VTaSr2O6 (I4/m, #87)
functional: r2SCAN+U
net spin moment: 0.0 μ_B/atom